DFT results

With optB88-vdW, we obtain for the (11-20) face of ordered AlAs0.5Sb0.5 (No. 160) (10.5-Å-thick slab) a VBM depth below vacuum of 5.21 eV.
Calculations on the (110) surface of HfCoSi (F-43m) (8.2 Å film) with DFT-PBE yield a computed band gap of 0.00 eV.
With DFT-PBE, we obtain for FeGa2N2Ni5 (No. 139) a N(E) within ~0.4 eV of E_F of 0.495 states/eV per atom, a spin polarisation of the electronic states near the Fermi level of -5.19 % and a largest on-site spin moment of 1.879 μB.
With DFT-PBE, we obtain for H_i⁰ in Al3As2Ga3P4 (No. 25) (supercell of 24 atoms) a maximum host-atom displacement of 0.507 angstrom.
With DFT (LDA), we obtain for the (110) surface of Al (Fm-3m) (5.7 Å film) (remark: doubtful: it includes the strain energy of another functional's geometry) a specific surface energy of 1.10 J/m2. Experimentally, Al (Fm-3m) has a mean surface energy of 1.08 J/m² (polycrystal).
With DFT-r2SCAN, we obtain for the (100) face of AlGa2N3 (No. 44) (6.3-Å-thick slab) an E_vac − E_CBM of 3.62 eV.
With WC, we obtain for the (001) surface of MgO (Fm-3m) (6.3 Å film) a VBM depth below vacuum of 5.23 eV. Experimentally, MgO (Fm-3m) has an ionisation energy of 6.7 eV (MIES).
Calculations on B1 lanthanum arsenide with DFT-PBE yield an a of 6.192 angstrom, a mass density of 5.981 g/cm³, a mean NN distance of 3.096 angstrom and a shortest interatomic distance of 3.096 angstrom. Experimentally, LaAs (Fm-3m) has a = 6.13 Å (NaCl type (B1)).